Calculated properties

V2CO (P-6m2) was studied in MS2 (remark: doubtful: it includes the strain energy of another functional's geometry), where its energy of formation equals -1.15 eV/atom.
Within PET-OMat-S (machine-learned potential), LiCs2SbCl6 (P4/mmm) is found to have an energy of formation of -1.67 eV/atom.
Within PBE, NiCoPCl (P3m1) is found to have an energy of formation of -0.12 eV/atom.
PdRbCsIBr5 (Imm2) was studied in r2SCAN, where its energy of formation equals -1.25 eV/atom.
Within PET-OMat-S (machine-learned potential), ZrTi2Si2Ge (Cmmm) is found to have an energy of formation of -0.51 eV/atom.
Within PW91, the yttrium aluminum oxide Y3AlO6 (Cm) (remark: doubtful: it includes the strain energy of another functional's geometry) is found to have an energy of formation of -3.38 eV/atom.
the manganese iron cobalt silicide MnFeCoSi (F-43m) was studied in MACE-MPA-0 (machine-learned potential), where its energy of formation equals -0.32 eV/atom.
the lithium iron nitride Li3FeN2 (Ibam) was studied in PBE, where its energy of formation equals -0.42 eV/atom.
the cobalt zirconium tungsten oxide Co2ZrWO8 (Amm2) was studied in r2SCAN+rVV10 (remark: not the ground state; doubtful: it includes the strain energy of another functional's geometry), where its energy of formation equals -1.97 eV/atom.
Within PBE, Zn3S2Se (Cm) is found to have an energy of formation of -0.76 eV/atom.
Within PBE+D3(BJ), ReNbS2Se2 (P-6m2) is found to have an energy of formation of -0.62 eV/atom.
the beryllium gold selenide BeAu4Se6 (R-3m) was studied in RPBE+D3 (remark: doubtful: it includes the strain energy of another functional's geometry), where its energy of formation equals 0.04 eV/atom.